Simulation summary

Task: estimate the HSE06 on r²SCAN geometries result for a Ga atom (bonded to 4 O; 3.73 Å from the defect) at an O vacancy holding one H (charge +1; as H on metal; the missing O was bonded to 1 In and 2 Ga; nearest metals Ga at 1.8 Å, Ga at 1.9 Å, In at 2.1 Å, Ga at 3.0 Å and Ga at 3.3 Å) in amorphous In-Ga oxide (In:Ga = 1:2) (remark: such values missed their lab check; a learned potential made the glass).
Answer: ⁷¹Ga QCC (C_Q) 24.7 MHz

Q: What does r²SCAN give for an O atom (bonded to 2 In and 1 Zn at 1.98 to 2.12 Å) in a-InZnO (In:Zn = 2:1) (non-defective cell, melt-quench realization 8) (remark: such values missed their lab check; a learned potential made the glass)?
A: The C_Q (e²qQ/h) of ¹⁷O is 4.46 MHz and the asymmetry η_Q of the quadrupole coupling tensor is 0.35.

Q: What does HSE06-D3(BJ)//r²SCAN+rVV10 with a CCSD(T) cluster correction give for the etch step (*O)3Si(OH) + H2O(g) → (*O)2Si(OH)2 + *OH (H2O breaking the Si-O back bond, with a neighbouring group of the surface as the proton's relay) on α-quartz SiO₂ (101̄0) slab, vicinal silanol coverage 7.6 nm⁻² (lateral cell size: 1.31 nm²) (remark: not checked against measurements)?
A: The adsorption energy E_ads before reaction (negative = exothermic) is -0.61 eV and the relative energy of the product (separated reactants = 0) is 1.49 eV.

Q: What does HSE06 on r²SCAN geometries give for a Zn atom (bonded to 4 O; to 5 O without the defect; 3.69 Å from the defect) at an O vacancy (charge 0; the missing O was bonded to 1 In and 3 Zn; nearest metals Zn at 1.5 Å, Zn at 1.5 Å, In at 2.1 Å, Zn at 2.5 Å and Zn at 3.0 Å) in a-InZnO (In:Zn = 1:3) (remark: such values missed their lab check; a learned potential made the glass; it may ionize in a larger cell)?
A: The nuclear quadrupole coupling constant C_Q of ⁶⁷Zn is 28.4 MHz.

Q: What does rev-vdW-DF2 give for Al(dmap)Cl adsorbed on Al/Cu-terminated θ-CuAl2(101) (dmap: 1-dimethylamino-2-propoxide)?
A: The Al-N bond length of the adsorbed species is 2.07 Å, the max. C-N bond length (adsorbate) is 1.50 Å and the Al-Cl bond length of the adsorbed species is 2.17 Å.

Q: What does harmonic transition-state theory on RPBE//rev-vdW-DF2 give for the Ru(dmpd)2* → Ru(CH₃C(CH)CHC(CH₂)CH₃)(dmpd)* + H* step on a ruthenium(0001) surface precovered with 7.5 CO per nm² (1.59 nm² cell, dmpd: 2,4-dimethylpentadienyl) (remark: may be too fast, as any rise to the separated fragments isn't counted; the reactant is unbound in this method, so this means little)?
A: The lg(k_fwd/s⁻¹) at 200 °C is 3.7, the lg(k_fwd/s⁻¹) at 300 °C is 5.3 and the lg(k_fwd/s⁻¹) at 400 °C is 6.4.

Q: What does HSE06 on r²SCAN geometries give for an O atom (bonded to 3 In and 1 Zn; 2.93 Å from the defect) at an O vacancy (charge +2; the missing O was bonded to 4 In; nearest metals In at 2.3 Å, In at 2.5 Å, In at 2.6 Å, Zn at 3.2 Å and In at 3.4 Å) in a-In–Ga–Zn–O with cation ratio In:Ga:Zn = 4:2:3 (remark: such values missed their lab check; a learned potential made the glass)?
A: The C_Q (e²qQ/h) of ¹⁷O is 3.09 MHz.

Q: What does PBEsol on HSE06 geometries give for the Si–Y complex (Si_Zr–Y_Zr) in monoclinic zirconia (charge 0, spin 1/2, about C1 symmetry, nucleus: Zr with 7 O at 2.03 to 2.28 Å, 4.24 Å from the atom with the most spin) (remark: a lower, rearranged state exists; the isotropic part lacks core polarization)?
A: The anisotropic component (A∥ − A_iso)/2 of the ⁹¹Zr hyperfine tensor is -6.95 MHz.

Q: What does HSE06 give for a substitutional Zn impurity at the Y site (Zn_Y) in bixbyite yttrium oxide (charge -2, spin 1/2, on the Y site with 6 O at a mean 2.28 Å, about C1 symmetry, nucleus: O with 1 Zn at 2.07 Å and 3 Y at 2.23 to 2.30 Å, 2.07 Å from the atom with the most spin) (remark: this charge is never the stable one)?
A: The p-orbital spin population in the atom's PAW sphere is 0.053 electrons.

Q: What does RPBE//rev-vdW-DF2 give for CH₃CH₂O adsorbate on Rh(111) predosed with 1.3 hfac per square nanometre (1.57 nm² cell, hfac: hexafluoroacetylacetonate) (remark: the same calculation in rev-vdW-DF2 missed its lab check on clean surfaces)?
A: The formation energy referenced to gas-phase CH₄, H₂O and H₂ is 2.19 eV.

Task: estimate the BEEF-vdW + harmonic transition-state theory on rescaled rev-vdW-DF2 geometries and vibrations result for outward diffusion of O at the Al/Ir-terminated IrAl(110) surface (the most weakly bound atom of an adsorbed layer of 5.9 O atoms/nm² (3 per cell), with the others left on the surface, from its most stable site 2.15 to 4.3 Å deep to that up to 2.15 Å deep) (remark: not checked against measurements; a whole plane shifted sideways, so it may depend on the slab's size; the saddle leads to a state with another adatom moved).
Answer: log₁₀ k (T = 200 °C, k in s⁻¹) 6.6, log₁₀ k (T = 300 °C, k in s⁻¹) 7.7 and log₁₀ k (T = 400 °C, k in s⁻¹) 8.5

Task: estimate the r²SCAN result for the Mg–N complex (Mg_C–N_C) in carbon (C) (No. 227) (charge -1, C3v symmetry, atom: the defect's N, with 3 C and 1 Mg as neighbours).
Answer: single-atom spring constant k_max along the stiffest direction with all other atoms clamped 46.8 eV/Å², self-force constant along the middle principal axis with the rest of the lattice frozen 43.4 eV/Å² and lowest eigenvalue of the single-atom Hessian (all other atoms frozen) 42.5 eV/Å²

Q: What does PBE0-D3(BJ)/SMD//B3LYP-D4 give for the wet-etch step in which H₃PO₄ in water breaks the Si-O bond of the SiO₂ cluster model Si(OH)F₂-OSiH₃ (microsolvated by 4 extra waters, 1 mol/L etchant, associative route) (remark: this method missed its lab check; the change with temperature is unreliable)?
A: The log10 of the reaction rate per bond in 1/s from the Eyring equation at 80 °C with 1 M etchant is 3.9 and the log10 of the reaction rate per bond in 1/s from the Eyring equation at 160 °C with 1 M etchant is 3.8.

Task: estimate the r²SCAN+rVV10 result for a single Al atom adsorbed on Ir(100) (remark: this method missed its lab check on barriers).
Answer: ΔE_hop, easy direction 1.185 eV and exchange diffusion barrier with a surface atom 1.550 eV

Q: What does HISS give for a substitutional Pd impurity at the Ga site (Pd_Ga) in gallium phosphide (GaP) (total spin moment of 2 μB in the +1 charge state and 3 μB in the 0 charge state) (remark: the spin is unsure; such barriers missed their lab check, and real ones can be far lower)?
A: The Marcus-theory energy barrier to hole capture, initial charge 0 is 0.00 eV.

Q: What does HSE06 ΔSCF on r²SCAN+rVV10 geometries give for a surface O atom (bonded to 2 Hf, and to O of the adsorbate; 2.3 Å below the adsorbate-free surface's top heavy atom) beside adsorbed atomic O on F/a-HfO₂ at 6.7 F atoms nm⁻² (adsorbate coverage of 0.84 per nm²) (remark: its lab check passed, but had no case like this; one small patch, and a learned potential made the glass; the surface is metastable, as it has a lower form; a bond of the surface opens; less sure, as electrons probably drifted into a level that the hole pulls down)?
A: The O 1s core-level binding energy (CLBE, from the surface's pre-adsorption vacuum level, aligned to one measured peak) is 538.15 eV and the O 1s BE shift from the substrate signal is 2.52 eV.

Task: estimate the r²SCAN ΔSCF on r²SCAN+rVV10 geometries result for a C atom (bonded to 3 H and In; one of 3 alike) of intact adsorbed InMe3 on NH₂-, OH- and NH-terminated amorphous Si₂N₂O (1.7, 3.4 and 3.4 per nm², respectively) (adsorbate coverage of 0.85 per nm²) (remark: not checked against measurements; one small patch, and a learned potential made the glass; the surface is metastable, as it has a lower form).
Answer: C 1s core-level shift (CLS) referenced to C with 3 H and one In as bonded neighbors in the free TMIn molecule -1.19 eV, ΔE_IS(C 1s) relative to C bonded to 3 H and In in gaseous InMe3 -0.29 eV and ΔE_FS, final-state part of the C 1s CLS referenced to C bound to 3 H and In in gaseous In(CH3)3 -0.90 eV

Q: What does HSE06 ΔSCF on r²SCAN+rVV10 geometries give for an F atom (in C2F2; bonded to C; F-C 1.35 Å) of reacted hexafluorobutadiene (split into C2F3 (on N and Si), C2F2 (on N and Si) and F (on Si)) on bare β-Si3N4(0001) (coverage 0.67 per nm²) (remark: its lab check passed, but had no case like this; the surface is metastable, as it has a lower form; other products may be lower)?
A: The F 1s core-level binding energy (CLBE, from the surface's pre-adsorption vacuum level, aligned to one measured peak) is 692.00 eV.

Q: What does r²SCAN+rVV10 with HSE06 band edges + a polaron self-interaction correction give for Bi on Zn's site in MgZnSe2 (P-4m2) (an ordered alloy) (remark: such peaks were too low in GaN)?
A: The emission peak energy for radiative hole capture in charge state 0 is 1.14 eV.

Q: What does PBEsol on r²SCAN geometries give for a substitutional Sc impurity at the Al site (Sc_Al) in AlTi₂N (No. 194) (remark: not checked against measurements)?
A: The dissolution energy of Sc with elemental bulk Sc and Al as reference states is 1.17 eV.

Task: estimate the optB88-vdW//rev-vdW-DF2 result for the surface reaction SiH₄* → SiH₃* + H* over Si-terminated CoSi₂(111) with a preadsorbed cyclopentadienyl density of 2.7 per nm² (periodic surface cell of 1.49 square nanometres) (remark: not checked against measurements; the search may have missed a lower arrangement of the layer).
Answer: Δ_rE for separately adsorbed species -0.71 eV

Task: estimate the r²SCAN result for MgZnO₂:Sn (space group Pmc2₁) with Sn substituting 6.25% of Mg, [Sn_Mg] = 1.3×10²¹ cm⁻³ (ordered alloy, periodically repeated neutral dopants, lattice constants fixed at the undoped r2SCAN values, no SOC) (remark: not checked against measurements).
Answer: calculated mean Sn s-like gap-state energy above the VB edge 1.50 eV, calculated low-energy edge of the Sn s gap level, E − E_V 1.28 eV, calculated top of the in-gap Sn s band above the valence band maximum 1.54 eV, Sn s gap-state filling 100 % and fraction of the Sn s level in the band gap residing on Sn 29 %

Q: What does PBEsol ΔSCF on r²SCAN+rVV10 geometries give for a Se atom (bonded to 4 W of the surface) of reacted H2Se (split into Se (on W) and 2 × H (on W)) on clean W(110) (adsorbate coverage of 0.88 per nm²) (remark: its lab check passed, but had no case like this; its calibration, in a metal, may not carry over; other products may be lower)?
A: The Se 3d5/2 core-level binding energy (CLBE, Fermi-level reference, aligned to one measured peak) is 54.26 eV.

Q: What does PBEsol at r²SCAN's lattice give for the C–Y complex (C_O–Y_Hf) in HZO (HfZrO₄) (No. 7) (polar orthorhombic phase, Hf and Zr in alternate (001) planes, charge -1, at a 4-fold site of O, C1 symmetry, local vibrational mode: the only one, an asymmetric Zr-C-Hf stretch) (remark: its lab check passed, but had no case like this)?
A: The mode frequency (harmonic) is 824 1/cm.